A (101)-oriented surface of AgBiOSe (#129) (t_film = 7.3 Å) was studied in DFT (PBEsol), where its E_vac − E_CBM equals 4.53 eV. A (101̄0)-oriented surface of Cd₂ZnS₃ (#186) (t_film = 3.5 Å) was studied in DFT (PBEsol), where its E_vac − E_CBM equals 3.64 eV. Within DFT (PBEsol), a (010)-oriented surface of Rb₂CdZn₂S₄ (#12) (t_film = 3.9 Å) is found to have an E_vac − E_CBM of 1.89 eV. The (010) surface of HgZnS2 (Pmc21) (20.7 Å film) was studied in PBEsol+U, where its E_vac − E_CBM equals 4.90 eV. Within DFT (r2SCAN), a (110)-oriented surface of InGeI₃ (#63) (t_film = 8.3 Å) is found to have an E_vac − E_CBM of 3.55 eV. Within DFT (r2SCAN), the (11-20) surface of CsIBr2 (R-3m) (6.4 Å film) is found to have an E_vac − E_CBM of 4.14 eV. The (100) surface of BaCaZnP2 (Cmc21) (4.2 Å film) was studied in r2SCAN+rVV10, where its E_vac − E_CBM equals 1.39 eV. Within r2SCAN+D3(BJ), a two-dimensional (2D) nanosheet of Mo₅S₆Se₄ (#8) (layer count 2) is found to have an E_vac − E_CBM of 4.23 eV. A (010)-oriented surface of RbHg₂InTe₄ (#23) (t_film = 13.2 Å) was studied in mTASK, where its E_vac − E_CBM equals 3.04 eV. Within DFT (r2SCAN), the (110) surface of BaSrCdAs2 (Cmc21) (8.7 Å film) is found to have an E_vac − E_CBM of 1.91 eV. A two-dimensional (2D) nanosheet of ZrTeS₄ was studied in HSEsol, where its E_vac − E_CBM equals 4.75 eV. Within mTASK, a (010)-oriented surface of MgCdZnTe₃ (#44) (t_film = 4.5 Å) is found to have an E_vac − E_CBM of 2.33 eV. Within DFT (PBEsol), a (010)-oriented surface of NaLiTe (#62) (t_film = 6.8 Å) is found to have an E_vac − E_CBM of 2.75 eV. Within rev-vdW-DF2, a (112̄0)-oriented surface of InAl₃P₂As₂ (#160) (t_film = 10.0 Å) is found to have an E_vac − E_CBM of 4.40 eV. Within DFT-LDA, a two-dimensional (2D) nanosheet of LaHBr₂ (#194) (layer count 2) is found to have an E_vac − E_CBM of 3.52 eV. A (101̄0)-oriented surface of Ag₂PbMnCl₆ (#148) (t_film = 7.7 Å) was studied in hybrid DFT (HSE06), where its E_vac − E_CBM equals 3.21 eV. Within HSE06+D3(BJ), a sheet of Pt4S3Se3Te2 (Cm) (1 layer) (remark: doubtful) is found to have an E_vac − E_CBM of 5.00 eV. Br_Cl in a sheet of Li₂HfCl₆ (site fraction 1/24) was studied in DFT (r2SCAN), where its E_vac − E_CBM equals 3.76 eV. Within r2SCAN+D3(BJ), a two-dimensional (2D) nanosheet of GeBiTe₃ (#162) (thickness 1 layer) is found to have an E_vac − E_CBM of 4.09 eV. A (100)-oriented surface of Cs₂AsF₅ (#107) (t_film = 9.9 Å) was studied in DFT (PBEsol), where its E_vac − E_CBM equals 1.72 eV. Within DFT (r2SCAN), a (100)-oriented surface of In₂GaAlTe₄ (#5) (t_film = 17.6 Å) is found to have an E_vac − E_CBM of 4.06 eV. Within r2SCAN+rVV10, a (100)-oriented surface of SrCaCr₂O₈ (#119) (t_film = 11.1 Å) is found to have an E_vac − E_CBM of 4.88 eV. A (101̄0)-oriented surface of KBr₃ (#166) (t_film = 10.7 Å) was studied in DFT (r2SCAN), where its E_vac − E_CBM equals 4.29 eV. A (100)-oriented surface of Al₂S₃ (#12) (t_film = 22.3 Å) was studied in rev-vdW-DF2, where its E_vac − E_CBM equals 4.64 eV.